decomposition of adsorbed Ti(CH3)Cl3 to adsorbed TiCl3 and adsorbed CH3 on N/Ti-terminated TiN(100) was studied in harmonic transition-state theory on r2SCAN+rVV10//rev-vdW-DF2 (remark: the same calculation in rev-vdW-DF2 missed its lab check on barriers), where its log10 k_f(200 °C) in s⁻¹ equals -3.8, its log10 k_f(300 °C) in s⁻¹ equals -0.7, its log10 k_f(400 °C) in s⁻¹ equals 1.4, its log10 of the reverse rate constant in s⁻¹ at 300 °C, per site at unit coverages equals 5.8 and its reactive sticking coefficient at 300 °C (log10) equals 0.0.

the initially clean wurtzite ZnO(10-10) surface after adsorption of 8.9 HCl molecules per nm² (1.34 nm² slab cell) was studied in HSE06//r2SCAN+rVV10 (remark: a rebuilt layer, which a real surface needn't reach), where its highest occupied energy level in the top half of the slab with respect to vacuum equals -8.69 eV and its conduction band edge of the slab's upper half on the absolute (vacuum) scale equals -5.59 eV.

Within LAK, NiB (space group Cmcm) (r2SCAN structure, axes a < c < b) is found to have a ballistic-limit conductance per cross-sectional area, current crossing the (001) plane of 0.841 ×10¹⁵ S/m², a ballistic-limit conductance per cross-sectional area, current crossing the (100) plane of 0.584 ×10¹⁵ S/m², a ballistic-limit conductance per cross-sectional area, current crossing the (010) plane of 0.693 ×10¹⁵ S/m², a ballistic-limit conductance per cross-sectional area, current crossing the (110) plane of 0.602 ×10¹⁵ S/m², a ballistic-limit conductance per cross-sectional area, current crossing the (101) plane of 0.675 ×10¹⁵ S/m² and a ballistic-limit conductance per cross-sectional area, current crossing the (011) plane of 0.790 ×10¹⁵ S/m².

the gas-phase dissociative ionization e⁻ + CuCp(PF3) → Cu(PF3)⁺ + Cp + 2 e⁻ was studied in ωB97M-V//ωB97X-D3(BJ) (remark: not checked against measurements), where its 0 K thermochemical limit for the reaction equals 10.20 eV.

The reaction Hf(CH3CN)* + 4 Cl* → Hf vacancy + HfCl4(CH3CN)(g) at a top Hf atom (originally bonded to 4 O and 3 Cl) on chlorinated m-HfO2(-111) with 9.2 Cl/nm² (1.31 nm² slab cell) was studied in rev-vdW-DF2//r2SCAN+rVV10 (remark: not checked against measurements; includes the strain of a crowded layer; may include a rearrangement of the surface), where its etch product desorption energy equals 1.72 eV.

Within r²SCAN, O_i in a melt-quenched a-InGaZnO4 model, dT/dt = -270 K/ps during the quench (averaged across sites) (remark: a learned potential made the glass; not checked against measurements, and a related check on crystals missed; the RPA puts such levels lower in energy) is found to have a (0/−2) level's depth below the conduction band minimum of 0.89 eV.

Within transition-state theory on optB88-vdW//r2SCAN+rVV10, the reaction O-H* + BCl3 → O-BCl2* + HCl on amorphous SiO2 with 4.1 OH per nm² (1.45 nm² cell, gas at 10 Pa) (remark: not checked against measurements; one patch of a glass that a learned potential made; the slab has a lower form) is found to have an Arrhenius activation energy for desorption of the gaseous product at 250 °C of 0.30 eV and a decadic logarithm of the rate constant for release of the gaseous product from the surface in s⁻¹ at 250 °C of 12.4.

AlCl3 on unpassivated, bare Ag(111) (intact molecule, surface coverage 0.87 nm^-2) was studied in r2SCAN+rVV10, where its shortest bond length between an Al atom of the adsorbate and an Ag atom of the surface equals 2.79 Å and its largest change in Al-Cl bond length on adsorption equals 0.088 Å.

The etch step (*Ge)(*GeH)(*Si)Si(OH) + HBr(g) → (*Ge)(*GeH)(*Si)SiBr + H2O(g) (HBr replacing OH) on Si0.5Ge0.5(100), with OH on each dimer's Si and H on its Ge, on alternate sides of the row (at the Si that starts bonded to O at 1.66, Si at 2.36, Ge at 2.40 and Ge at 2.47 Å, whose 1.66 Å bond breaks, 1.22 nm² cell) was studied in transition-state theory on RPBE//r2SCAN+rVV10 (remark: r2SCAN+rVV10 missed its lab check on barriers; one random arrangement of the alloy), where its log10(r/s⁻¹) for barrier crossing per vacant site from the gas at 1 Torr and 25 °C equals -12.0, its log10(r/s⁻¹) for barrier crossing per vacant site from the gas at 1 Torr and 250 °C equals -6.0 and its log10(r/s⁻¹) for barrier crossing per vacant site from the gas at 1 Torr and 600 °C equals -2.7.

Chemical (antisite) disorder in CuAl2 (copper dialuminide) (space group I4/mcm, tetragonal) (LRO parameter 0.89, ordered = 1, random = 0) was studied in r2SCAN on PBEsol geometries, where its N(E_F) equals 0.31 states/(eV atom) and its excess energy per atom over the defect-free crystal equals 0.032 eV/atom.

Within ωB97M-V/SMD//B3LYP-D4 with no outer waters, the aqueous conversion of [Cd(OH)(H2O)5]⁺ (octahedral, singlet) to [Cd(OH)(H2O)3]⁺ (tetrahedral, singlet) (balanced by liquid water) (remark: not checked against measurements) is found to have a standard free energy change ΔG° at 25 °C of 9.0 kJ/mol.

Within harmonic transition-state theory on rev-vdW-DF2, the reaction HCHO* → HCO* + H* on Ir(111) precovered with 13.6 F per nm² (1.03 nm² cell) (remark: this method missed its lab check on clean surfaces' barriers; any barrier to entering the layer is left out) is found to have a log10 of the reactive sticking coefficient at 300 °C, neglecting site blocking by the layer of 0.0.

gaseous PMe2(OSiMe3) (name: dimethyl(trimethylsiloxy)phosphine) was studied in binary-encounter-Bethe (BEB) theory on Hartree-Fock orbitals with an ωB97M-V threshold (remark: not checked against measurements), where its total electron-impact ionization cross section Q_ion(70 eV) equals 22.0 Å², its total electron-impact ionization cross section Q_ion(100 eV) equals 21.4 Å², its total electron-impact ionization cross section Q_ion(200 eV) equals 16.8 Å², its total electron-impact ionization cross section Q_ion(500 eV) equals 9.79 Å² and its total electron-impact ionization cross section Q_ion(1000 eV) equals 5.91 Å².

Within GGA-PBEsol, Zr5AlPb3 (space group P63/mcm) (r2SCAN structure) is found to have a ⟨v_F⟩ of 3.20 ×10⁵ m/s.

Within HSE, the H(i)–Ge(Ga) complex in wurtzite gallium nitride (net spin moment: 1 μB for charge +1, 0 μB for charge 0, metastable defect configuration for charge +1) (remark: one charge is never the lowest (negative U); the pair isn't bound at some charges) is found to have a (+1/0) level relative to the valence band maximum of 1.29 eV and a (+1/0) level's depth below the conduction band minimum of 1.92 eV.

Within r²SCAN, Pt_Si–V_Si defect complex in Pt2Si (diplatinum silicide) (space group I4/mmm, tetragonal) (remark: not checked against measurements; a lower path may exist) is found to have a saddle-point volume minus initial-state volume for a jump along c of 7.4 Å³, a Vineyard attempt frequency along c of 31 THz and an unstable-mode frequency (magnitude) at the saddle point for diffusion along [001] of 1.8 THz.